Computed values

1. BiSbGeO5 (Cm): GGA-PBEsol (remark: doubtful) electron effective mass m* 0.52 m₀
2. Y3ScIn2N6 (No. 47): HSE electron effective mass m* 0.21 m₀
3. Ga4B2N4AsP (No. 8): MVS electron effective mass m* 0.33 m₀
4. Ag2CdSiS3Te (No. 8): HSE electron effective mass m* 0.19 m₀